* rhombohedral indium suboxide (In<sub>2</sub>O) (R-3m): TASK density of states within about 0.2 eV of the Fermi energy 0.170 states/eV per atom
* tetragonal Mn<sub>2</sub>FePtPd<sub>2</sub> (P4mm): r2SCAN (remark: not the ground state) density of states within about 0.2 eV of the Fermi energy 0.498 states/eV per atom, spin polarization around the Fermi energy -53.58 %, largest on-site spin moment 4.123 μB
* orthorhombic TiTaRe<sub>3</sub> (Fmm2): mBEEF density of states within about 0.2 eV of the Fermi energy 0.610 states/eV per atom
* Ca2LaPt2PdPb3 (Amm2): optPBE-vdW density of states within about 0.2 eV of the Fermi energy 0.624 states/eV per atom
* monoclinic MgSn<sub>2</sub>HgTe<sub>4</sub> (P2/m): OFR2 density of states within about 0.2 eV of the Fermi energy 0.302 states/eV per atom
* tetragonal CaLaAg (I4mm): rMS-RPBEl density of states within about 0.2 eV of the Fermi energy 1.274 states/eV per atom, average band velocity magnitude at E<sub>F</sub> 2.738 10⁵ m/s
* orthorhombic LaAuCu<sub>2</sub> (Amm2): r2SCAN density of states within about 0.2 eV of the Fermi energy 0.475 states/eV per atom
* orthorhombic Hf<sub>3</sub>PAs (Cmcm): PBEsol density of states within about 0.2 eV of the Fermi energy 0.472 states/eV per atom, G<sub>H</sub> 48.46 GPa, VRH Young's modulus 130.6 GPa, Poisson's ratio (Voigt–Reuss–Hill average) 0.347, longitudinal wave speed c<sub>L</sub> in a polycrystal 4.290 km s⁻¹, transverse elastic wave velocity in the polycrystal 2.077 km s⁻¹
* cubic MgScIr<sub>4</sub> (F-43m), lattice fixed to that of MgYIr<sub>4</sub>: PBEsol density of states within about 0.2 eV of the Fermi energy 0.924 states/eV per atom, G<sub>H</sub> 74.97 GPa, VRH Young's modulus 198.6 GPa, C11 253.5 GPa, C12 156.6 GPa, C44 100.4 GPa
* YbCuGe (P63/mmc): LDA (VWN) density of states within about 0.2 eV of the Fermi energy 1.540 states/eV per atom
* trigonal NbWMoS<sub>6</sub> (P3m1), uniaxial [11-20] strain of +3%: MS-B86bl density of states within about 0.2 eV of the Fermi energy 0.291 states/eV per atom
* Ni2CuIn2 (P3m1), on the lattice of Ni2AgIn2: LDA density of states within about 0.2 eV of the Fermi energy 0.612 states/eV per atom
* Hf4InGa (Cmmm): HSE06 density of states within about 0.2 eV of the Fermi energy 0.297 states/eV per atom
* tetragonal P<sub>2</sub>O<sub>2</sub>Te (I4/mmm): SCAN+rVV10 density of states within about 0.2 eV of the Fermi energy 0.216 states/eV per atom
* YGe2 (P6/mmm): AM05 density of states within about 0.2 eV of the Fermi energy 0.476 states/eV per atom, average band velocity magnitude at E<sub>F</sub> 6.822 10⁵ m/s
* monoclinic Sb<sub>3</sub>GaS<sub>4</sub>Te<sub>2</sub> (Cm): rMS-RPBEl density of states within about 0.2 eV of the Fermi energy 0.264 states/eV per atom